First-principles data

| Compound | Functional | Remark | Distance to the nearest N atom (at the easiest hop's saddle) [Å] | Height above the clean surface's outermost atom (at the easiest hop's saddle) [Å] | Bader charge (at the easiest hop's saddle) [e] | Magnitude of its Hirshfeld spin moment (at the easiest hop's saddle) [μB] |
|---|---|---|---|---|---|---|
| isolated Mg adatom on single-layer hexagonal BN | r2SCAN+rVV10 | - | 3.81 | 3.60 | 0.06 | 0.00 |
| one palladium atom adsorbed on the bare (0001) face of β-phase Si3N4 | r2SCAN+rVV10 | the surface is metastable, as it has a lower form | 2.03 | 0.95 | 0.15 | 0.00 |